bare Ge(100) p(2×2) surface with tilted dimers, surface Ge atom (bonded to 3 Ge, and to O of the adsorbate; 0.7 Å below the adsorbate-free surface's top heavy atom) beside intact adsorbed acetic acid, coverage = 0.78/nm2 by HSE06 ΔSCF on r2SCAN+rVV10 geometries (remark: a 3p hole stands in for the 3d one) => germanium 3d5/2 ionisation energy referred to the adsorbate-free surface's vacuum level after calibration against a single measured line 34.39 eV, Ge 3d5/2 CLS relative to the substrate component 0.57 eV